First-principles data

When the initial uptake of tetrakis(dimethylamido)zirconium with no inhibitor on bare Cu(111) surface relative to amorphous Al₂O₃ with 7.2 OH nm⁻² (precursor at 10 Pa) is calculated with transition-state theory on r2SCAN+rVV10 (no better than guessing on published processes) (remark: this method missed its lab check on sticking probabilities; first steps on ideal surfaces, not a film's selectivity; one patch of a glass that a learned potential made; the slab has a lower form; this approach missed its lab check on selectivity; uptake on Cu(111) may be too high), the decadic logarithm of the uptake rate ratio r(Cu(111))/r(Al₂O₃) at 150 °C is 0.0, the decadic logarithm of the uptake rate ratio r(Cu(111))/r(Al₂O₃) at 250 °C is 0.0 and the decadic logarithm of the uptake rate ratio r(Cu(111))/r(Al₂O₃) at 350 °C is 0.0.